Simulation summary

## SrHg2F6 [P-3m1, No. 164], element: F, temperature: 800, vacancies: 0
PET-MAD corrected by r2SCAN, by classical dynamics results
log₁₀ D*_F (800 K, perfect crystal, MD with DFT-corrected potential, value or upper limit): -5.12 cm²/s
logarithm of the fluorine ion conductivity (or its upper limit) in the pristine crystal at 800 K: 0.21 log₁₀ of S/cm
F diffusion activation energy E_a (pristine crystal, MD with a DFT-corrected MLIP): 0.38 eV

## Pb2LaF7 [I4, No. 79], element: F, temperature: 800, vacancies: 0
PET-MAD corrected by r2SCAN, by classical dynamics results
remark: an upper limit
log₁₀ D*_F (800 K, perfect crystal, MD with DFT-corrected potential, value or upper limit): -6.11 cm²/s
logarithm of the fluorine ion conductivity (or its upper limit) in the pristine crystal at 800 K: -0.80 log₁₀ of S/cm